DFT results

At the HISS level, a Si dangling bond (backed by two Si and one O) near the interface of SiO2 on Si(001) under 1.5% biaxial tension (0.7 Å into the Si from interface 2, total charge 0, reaction: Si• + H2 → Si-H + H) (remark: one path at one site in one model; the same calculation in HSE06 missed its lab check) shows a reaction energy ΔEr with non-interacting reactants and non-interacting products of 1.09 eV.
At the HISS level, a near-interface dangling-bond defect on a Si atom bonded to two other Si atoms and one O, in La-doped HfO2/SiO2 on (001) silicon (0.5 Å into the Si from interface 1, the upper (001) face of Si against SiO2, total charge 0, reaction: Si• + H2 → Si-H + H) (remark: one path at one site in one model; may include a change elsewhere in the stack; the same calculation in HSE06 missed its lab check) shows a reaction energy ΔEr with non-interacting reactants and non-interacting products of 0.82 eV.